Simulation summary

Q: What does MS-PBEl give for CGe$_3$Si$_5$Sn$_3$ (Cm) (remark: doubtful: it includes the strain energy of another functional's geometry)?
A: The energy of mixing from Sn6Si5C and Ge6Si5C in the Cm structure is 1.329 meV/atom.

Q: What does PBEsol give for the (11$\bar{2}$0) Eu$_2$IP surface (R$\bar{3}$m) (8.5 Å film) (remark: doubtful)?
A: The work function is 2.7 eV.

Q: What does MACE-MPA-0 (machine-learned potential) give for a substitutional As impurity at the Se site (site 3 of 7) in Nb$_2$Se$_7$TeW$_2$ (P1) (1 in 14) (remark: doubtful: it includes the strain energy of another functional's geometry)?
A: The substitution energy is 1.3 eV.

Task: estimate the r2SCAN result for neutral antisite S on the C sublattice in C$_2$InSZr$_4$ (P$\bar{6}$m2) (32-atom cell).
Answer: density of states within about 0.4 eV of the Fermi level 0.273 states/eV per atom

Task: estimate the r2SCAN result for Ag$_5$Ca$_2$Zn$_2$ (P4/mmm).
Answer: lattice constant a 4.329 Å and lattice constant c 9.679 Å

Q: What does PBEsol give for the (100) BLaNPt surface (P4/nmm) (9.5 Å film) (remark: doubtful)?
A: The density of states within about 0.2 eV of the Fermi level is 0.434 states/eV per atom.

Task: estimate the PBEsol result for the (11$\bar{2}$0) LaO$_6$SbZr surface (P312) (5.4 Å film).
Answer: ionization potential 6.5 eV

Q: What does r2SCAN give for a neutral Nb-on-Hf antisite (next to 2 C and 4 N) in Hf2Nb2CN3 (P4/mmm) (32-atom cell)?
A: The mean outward shift of the defect site's first shell of neighbours is 0.018 Å and the largest shift of a host atom is 0.048 Å.